Simulation summary

Within r2SCAN, Ba2 In4 Pd1 Pt1 in Amm2, #38 is found to have a unscreened plasma energy of free electrons of 3.74 eV, a least unscreened plasma energy over polarisations of 3.54 eV, a lowest plasmon of 10.67 eV, a plasmonic quality −ε1/ε2 at 633 nm of 0.21, a sunlight absorbed by an opaque piece of 42 % and a daylight through a 10 nm film of 32 %.